trigonal Cu2YLiAs2 [P-3m1, trigonal]
functional: r2SCAN meta-GGA
mean atoms-in-molecules (AIM) charge on Li: 0.87 e
mean atoms-in-molecules (AIM) charge on Y: 1.78 e
mean atoms-in-molecules (AIM) charge on Cu: -0.02 e
mean atoms-in-molecules (AIM) charge on As: -1.30 e

orthorhombic Ag2PdSr3 [Pnma, orthorhombic]
functional: r2SCAN meta-GGA
mean atoms-in-molecules (AIM) charge on Sr: 1.28 e
mean atoms-in-molecules (AIM) charge on Pd: -1.27 e
mean atoms-in-molecules (AIM) charge on Ag: -1.29 e

tetragonal Zn3PdZr12 [P4/mmm, tetragonal]
functional: r2SCAN meta-GGA
mean atoms-in-molecules (AIM) charge on Zr: 0.51 e
mean atoms-in-molecules (AIM) charge on Pd: -1.95 e
mean atoms-in-molecules (AIM) charge on Zn: -1.39 e

rhombohedral Al3Ag [R-3m, rhombohedral]
functional: r2SCAN meta-GGA
mean atoms-in-molecules (AIM) charge on Ag: -0.61 e
mean atoms-in-molecules (AIM) charge on Al: 0.20 e